Simulation summary

We ran PET-OMAD-S (machine-learned potential) on the (10-10) surface of Cd3SSe2 (space group P63mc) (3.7 Å film) and found that its surface energy σ is 0.28 J/m^2.
We ran DFT-PBEsol on the (100) surface of TaSiP (space group P4/nmm) (8.5 Å film) and found that its surface energy σ is 2.24 J/m^2.
We ran DFT (r2SCAN) on the (11-20) facet of trigonal CoPt2Ni2Si4 (space group P3m1) (3.9-Å-thick slab) and found that its surface energy σ is 1.56 J/m^2.
When the (110) facet of half-Heusler LiGaSi (4.1-Å-thick slab) is calculated with hybrid DFT (HSE06) (remark: doubtful: it includes the strain energy of another functional's geometry), the surface energy σ is 0.85 J/m^2.
When the (100) surface of Nb8Ni (space group I4/mmm) (14.3 Å film) is calculated with hybrid DFT (HSE06) (remark: doubtful: it includes the strain energy of another functional's geometry), the surface energy σ is 2.69 J/m^2.
We ran HISS on the (110) facet of cubic RuCoCuAl (space group F-43m) (6.1-Å-thick slab) (remark: doubtful: it includes the strain energy of another functional's geometry) and found that its surface energy σ is 1.59 J/m^2.
We ran PET-MAD-S 1.6 (machine-learned potential) on the (100) facet of tetragonal CaAg2Zn2 (space group I4/mmm) (6.2-Å-thick slab) and found that its surface energy σ is 0.86 J/m^2.
When the (100) facet of orthorhombic ErGa (space group Cmcm) (4.3-Å-thick slab) is calculated with MACE-MPA-0 (machine-learned potential), the surface energy σ is 1.28 J/m^2.
When the (001) surface of KNO2 (space group P21/c) (16.8 Å film) is calculated with DFT-PBEsol, the surface energy σ is 0.10 J/m^2.
When the (101) surface of BaIr2Sn2 (space group I4/mmm) (12.5 Å film) is calculated with DFT-PBEsol, the surface energy σ is 1.08 J/m^2.
When the (100) facet of monoclinic Ag4In5 (space group C2/m) (5.0-Å-thick slab) is calculated with PET-OMat-S (machine-learned potential), the surface energy σ is 0.52 J/m^2.
When the (100) facet of tetragonal SrNbIr (space group P4/nmm) (11.3-Å-thick slab) is calculated with hybrid DFT (HSE06) (remark: doubtful: it includes the strain energy of another functional's geometry), the surface energy σ is 1.41 J/m^2.
When the (100) facet of orthorhombic MgZn2S2Se (space group Imm2) (11.7-Å-thick slab) is calculated with DFT (r2SCAN), the surface energy σ is 0.50 J/m^2.
When the (100) facet of tetragonal Ta8Pt (space group I4/mmm) (4.8-Å-thick slab) is calculated with DFT-PBEsol, the surface energy σ is 3.30 J/m^2.
We ran DFT (r2SCAN) on the (10-11) facet of hexagonal gadox (space group P-3m1) (11.8-Å-thick slab) and found that its surface energy σ is 1.71 J/m^2.
We ran DFT-PBEsol on the (11-20) facet of hexagonal ZrNiCuAl (space group P-6m2) (6.2-Å-thick slab) and found that its surface energy σ is 2.10 J/m^2.
As measured, Pt (phase not stated) has a mean surface energy of 2.28 J/m² (at melting point). We ran vdW-DF on the (10-11) surface of Pt (space group P63/mmc) (8.6 Å film) (remark: doubtful: it includes the strain energy of another functional's geometry) and found that its surface energy σ is 1.41 J/m^2.
We ran r2SCAN+SOC on the (10-10) facet of hexagonal Sc3Ru2IrAl3 (space group P-62m) (17.6-Å-thick slab) and found that its surface energy σ is 1.71 J/m^2.
We ran PET-OMAD-S (machine-learned potential) on the (110) surface of Zr2NbPd (space group P4/mmm) (7.1 Å film) and found that its surface energy σ is 1.72 J/m^2.
When the (110) facet of tetragonal Ti2TaGe (space group P4/mmm) (4.7-Å-thick slab) is calculated with hybrid DFT (HSE06) (remark: doubtful: it includes the strain energy of another functional's geometry), the surface energy σ is 2.00 J/m^2.
We ran EAM (force field) on the (100) facet of tetragonal PtNi2Cu5 (space group I4/mmm) (9.0-Å-thick slab) and found that its surface energy σ is 1.88 J/m^2.
We ran PET-OMat-S (machine-learned potential) on the (100) facet of tetragonal Ba2Y2Bi2S (space group I4/mmm) (5.2-Å-thick slab) and found that its surface energy σ is 0.42 J/m^2.
When the (10-10) facet of hexagonal Nb2Cu3Al (space group P6_3/mmc) (4.3-Å-thick slab) is calculated with r2SCAN+D3(BJ) (remark: doubtful: it includes the strain energy of another functional's geometry), the surface energy σ is 2.56 J/m^2.
When the (10-10) facet of hexagonal KSrSb (space group P6_3/mmc) (20.0-Å-thick slab) is calculated with r2SCAN+D3(BJ)-ATM+SOC (remark: doubtful: it includes the strain energy of another functional's geometry), the surface energy σ is 1.01 J/m^2.
We ran DFT (r2SCAN) on the (110) facet of tetragonal AgSnBi (space group I4mm) (11.9-Å-thick slab) and found that its surface energy σ is 0.27 J/m^2.
We ran SevenNet-l3i5 (machine-learned potential) on the (010) facet of monoclinic LuSeO3F (space group P2_1/m) (13.8-Å-thick slab) (remark: doubtful: the cells may differ in a second way, such as a distortion that only some of them made, so their differences needn't come from the stated change) and found that its surface energy σ is 0.41 J/m^2.
We ran DFT-PBEsol on the (001) surface of TiTa5W6 (space group Immm) (6.8 Å film) and found that its surface energy σ is 3.14 J/m^2.
When the (110) facet of tetragonal Mg2Y3In (space group P4/mmm) (8.0-Å-thick slab) is calculated with DFT-PBEsol, the surface energy σ is 1.05 J/m^2.
When the (11-20) facet of rhombohedral barium bismuthate (9.3-Å-thick slab) is calculated with r2SCAN+rVV10, the surface energy σ is 0.81 J/m^2.
When the (010) facet of monoclinic potassium hexafluoroarsenate (KAsF6) (space group C2/m) (11.5-Å-thick slab) is calculated with WC (remark: doubtful: it includes the strain energy of another functional's geometry), the surface energy σ is 0.05 J/m^2.
We ran mBEEF on the (10-10) facet of trigonal LaAg3Sb2 (space group P-3m1) (16.0-Å-thick slab) (remark: doubtful: it includes the strain energy of another functional's geometry) and found that its surface energy σ is 0.68 J/m^2.
We ran DFT (r2SCAN) on the (110) facet of monoclinic Mg2Ga2Al3 (space group C2/m) (11.2-Å-thick slab) and found that its surface energy σ is 0.94 J/m^2.